{"compound": "NbW₂TaSi₅", "space_group": "Cm, #8", "method": "SCAN", "theoretical E_gap [eV]": 0.00}
{"compound": "ordered VSe₁.₅Te₀.₅", "system": "two-dimensional (2D) nanosheet", "method": "DFT-PBEsol", "net spin moment [μ_B/atom]": 0.33}